## Ba6O8Zr (space group Fm-3m, #225)
PBEsol results
computed electronic band gap: 2.7 eV

## Nb3Ru6Ti2Al (space group Immm)
HSE06 results
computed electronic band gap: 0.0 eV

## P4Sn3 (space group P-43m, #215), biaxial ε∥ = +1.6%, (111) plane
HSE06 results
computed electronic band gap: 1.4 eV

## thiocyanogen (space group P2_12_12_1, #19), keeping the C2N2Se2 lattice
MN12-SX results
computed electronic band gap: 4.0 eV

## Mo2Se2Te4Ti (space group P3m1, #156)
r2SCAN+rVV10 results
computed electronic band gap: 0.0 eV

## Fe5SiSn2 (space group Cmmm, #65), +3% [010] uniaxial strain, lateral dimensions fixed
HSE06 results
remark: not the ground state
computed electronic band gap: 0.0 eV

## Cd2SSn4Te5 (space group P3m1, #156), keeping the Sn4Ge2STe5 lattice
HSE06 results
computed electronic band gap: 0.0 eV

## CaMoO3 (space group I4/mcm, #140)
HSE06 results
computed electronic band gap: 0.0 eV

## Cl4Sb4Se3Te (space group P3m1, #156), biaxial ε∥ = -2.4%, (0001) plane
HSE06+D3 results
computed electronic band gap: 1.7 eV

## Ga2STe2 (space group R-3m, #166)
HSE06 results
computed electronic band gap: 0.0 eV

## CrNbPt14 (space group P-1, #2)
HSE12s results
computed electronic band gap: 0.0 eV

## zinc diphosphide (space group Pna2_1, #33), external pressure of 20 GPa
PBEsol results
computed electronic band gap: 1.1 eV
measured: ZnP2 (β) at ambient pressure: band gap 1.6 eV (single crystal, direct, forbidden transition, E perpendicular to c, optical absorption)